Q: What does r2SCAN give for a substitutional Pt impurity at the Cu site (Pt(Cu)) (site 1 of 2) in NiCu6Zn [P4/mmm, No. 123] (1 out of 24)?
A: The ΔE_sub is -0.61 eV.